Computed values

Li2MnO2 (Immm, orthorhombic); BLYP (remark: not the ground state); density of electronic states g(E) within roughly 0.2 eV on either side of the Fermi level: 0.248 states/eV per atom; degree of spin polarisation around EF: -100 %; highest spin magnetic moment among all atomic sites: 2.803 μ_B
Co2HfSi2 (I4/mmm, tetragonal); DFT-r2SCAN; density of electronic states g(E) within roughly 0.2 eV on either side of the Fermi level: 0.424 states/eV per atom
TaSn2S6 (P-3m1); DFT-r2SCAN; density of electronic states g(E) within roughly 0.2 eV on either side of the Fermi level: 0.222 states/eV per atom
LiMgAuSn (F-43m, cubic); r2SCAN+rVV10; density of electronic states g(E) within roughly 0.2 eV on either side of the Fermi level: 0.144 states/eV per atom
ReO3 (P6322, hexagonal), -3% equibiaxial strain in (0001); DFT-PBE; density of electronic states g(E) within roughly 0.2 eV on either side of the Fermi level: 0.232 states/eV per atom; elastic strain energy: 20.10 meV per atom; average in-plane stress (tensile positive): -9.434 GPa
ScZnTlC2 (P-4m2), on the lattice of ScZnInC2; DFT-PBE (remark: doubtful); density of electronic states g(E) within roughly 0.2 eV on either side of the Fermi level: 0.104 states/eV per atom
γ-TiCu; DFT-PBEsol; density of electronic states g(E) within roughly 0.2 eV on either side of the Fermi level: 0.598 states/eV per atom; mean carrier speed at the Fermi energy: 3.828 10⁵ m/s
CoCu (R-3m, rhombohedral); DFT-PBE; density of electronic states g(E) within roughly 0.2 eV on either side of the Fermi level: 0.936 states/eV per atom; mean carrier speed at the Fermi energy: 3.527 10⁵ m/s; degree of spin polarisation around EF: -64.03 %; highest spin magnetic moment among all atomic sites: 1.604 μ_B
LiLu2ZnIn2 (P-6m2, hexagonal); r2SCAN+D3(BJ); density of electronic states g(E) within roughly 0.2 eV on either side of the Fermi level: 0.702 states/eV per atom
SnSi3CGe3 (Pmm2), -1.2% biaxial strain in the (001) plane; PBEsol+D3(BJ); density of electronic states g(E) within roughly 0.2 eV on either side of the Fermi level: 0.123 states/eV per atom
bcc Mo, +0.8% equibiaxial strain in (001); rSCAN; density of electronic states g(E) within roughly 0.2 eV on either side of the Fermi level: 0.576 states/eV per atom; mean carrier speed at the Fermi energy: 8.273 10⁵ m/s; elastic strain energy: 3.595 meV per atom; average in-plane stress (tensile positive): 4.412 GPa
ZnTe (P63/mmc, hexagonal), constrained to the MnTe lattice; DFT-PBEsol; density of electronic states g(E) within roughly 0.2 eV on either side of the Fermi level: 0.282 states/eV per atom; mean carrier speed at the Fermi energy: 5.152 10⁵ m/s
In2NP (P-6m2, hexagonal); optB88-vdW (remark: doubtful); density of electronic states g(E) within roughly 0.2 eV on either side of the Fermi level: 0.220 states/eV per atom
CuSnO2 (P4mm, tetragonal); LDA+U; density of electronic states g(E) within roughly 0.2 eV on either side of the Fermi level: 0.434 states/eV per atom; mean carrier speed at the Fermi energy: 3.234 10⁵ m/s
CaF2-type NiSi2; DFT-PBE; density of electronic states g(E) within roughly 0.2 eV on either side of the Fermi level: 0.290 states/eV per atom; mean carrier speed at the Fermi energy: 6.736 10⁵ m/s
NiPdGe2 (Pmn21, orthorhombic), -1.5% equibiaxial strain in (001); DFT (LDA); density of electronic states g(E) within roughly 0.2 eV on either side of the Fermi level: 0.281 states/eV per atom; elastic strain energy: 4.508 meV per atom; average in-plane stress (tensile positive): -3.264 GPa